Computed values

Ti3AlC2 [P63/mmc], +0.75% biaxial strain in the (0001) plane by PBEsol => a 3.074 Å, c-axis lattice parameter 18.44 Å, mass per unit volume 4.282 g/cm3, mean NN distance 2.223 Å, d_min(C–first shell) 2.067 Å, maximum distance from C to its first-shell neighbors 2.187 Å; vs measured: unstrained Ti3AlC2 (P63/mmc): a = 3.07, c = 18.58 Å (polycrystal); unstrained Ti3AlC2 (hexagonal, P63/mmc): density = 4.25 g/cm³
HoCuMnSn2 [No. 129] by PBE => a 4.328 Å, c-axis lattice parameter 11.26 Å
ordered Sn1.5Ge1.5N4 [No. 166], ε_biax = +2.25% in the (0001) plane by PBEsol => a 6.235 Å, c-axis lattice parameter 14.98 Å, mass per unit volume 6.779 g/cm3, mean NN distance 2.064 Å, d_min(Ge–first shell) 2.042 Å, maximum distance from Ge to its first-shell neighbors 2.089 Å
ordered Ga0.5Al1.5O3 [No. 8], ε_biax = -2% in the (100) plane by PBE => a 12.32 Å, b 2.924 Å, c-axis lattice parameter 5.607 Å, mass per unit volume 4.158 g/cm3, mean NN distance 1.798 Å, d_min(Ga–first shell) 1.924 Å
ordered Hg0.5Zn0.5Se0.5Te0.5 [No. 160] by PBE => a 4.404 Å, c-axis lattice parameter 21.46 Å, mass per unit volume 6.530 g/cm3, mean NN distance 2.588 Å, d_min(Hg–first shell) 2.721 Å, maximum distance from Hg to its first-shell neighbors 2.845 Å
Cs2AgBiIBr5 [I4mm], at 6 GPa by PBEsol => a 7.536 Å, c-axis lattice parameter 10.96 Å, mass per unit volume 5.919 g/cm3, mean NN distance 2.855 Å, d_min(Br–first shell) 2.568 Å, maximum distance from Br to its first-shell neighbors 2.749 Å
Nb3VC3Si [No. 156], -1% strain applied along the [1-100] axis by r2SCAN => a 3.113 Å, c-axis lattice parameter 22.63 Å, mass per unit volume 6.845 g/cm3, mean NN distance 2.215 Å, d_min(C–first shell) 2.040 Å, maximum distance from C to its first-shell neighbors 2.250 Å
rutile PdO2, P = 2 GPa by PBE => a 4.569 Å, c-axis lattice parameter 3.199 Å, mass per unit volume 6.885 g/cm3, mean NN distance 1.993 Å, d_min(O–first shell) 1.993 Å, maximum distance from O to its first-shell neighbors 2.022 Å; vs measured: PdO2 (rutile, P42/mnm) at ambient pressure: a = 4.483, c = 3.101 Å, density = 7.44 g/cm³ (powder, pycnometric)